Computed values

Compound, Symmetry, System, Functional, Remark, Surface energy [J/m2]
Rb₂CaZn₂Se₄, C2/m, "(010) facet, 8.2 Å film", GGA-PBEsol, -, 0.5
AuZn₂Ga, P4/mmm, "(110) facet, 12.3 Å film", HSE, doubtful: it includes the strain energy of another functional's geometry, 0.4